* ZnEt2 adsorbed on bare 4H-SiC(11-20), coverage 0.93 per nm², intact: r²SCAN+rVV10 (remark: at best metastable, as a reacted form is lower in r2SCAN+rVV10) q_ads (Bader, net) -0.25 e, vacuum level shift upon adsorption -1.16 eV
* SiCl2(ads) on Mo3Si(110) with Si termination and a precoverage of 14.8 Si/nm², supercell area of 1.35 nm²: rev-vdW-DF2 (remark: an adsorbed state may be short-lived; the layer has a lower arrangement that the search missed) total net Bader charge summed over the adsorbate atoms -0.20 e, Δφ on adsorption 0.26 eV, wavenumber of the stiffest harmonic adsorbate mode 496 cm-1
* SiCl3OH on the Si-terminated tetragonal WSi2(112) surface at an initial O coverage of 12.9 atoms/nm², supercell area of 1.24 nm²: rev-vdW-DF2 (remark: the surface itself rearranges; it may split as it lands; may include a further rebuilding of the surface) total net Bader charge summed over the adsorbate atoms -0.03 e, Δφ on adsorption -0.65 eV, wavenumber of the stiffest harmonic adsorbate mode 2539 cm-1
* SiH3SiHSiH3(ads) on NbSi2(10-12) with Si termination and a precoverage of 13.7 Si/nm², supercell area of 1.53 nm²: rev-vdW-DF2 (remark: the layer has a lower arrangement that the search missed) total net Bader charge summed over the adsorbate atoms 0.05 e, Δφ on adsorption -0.18 eV, wavenumber of the stiffest harmonic adsorbate mode 2150 cm-1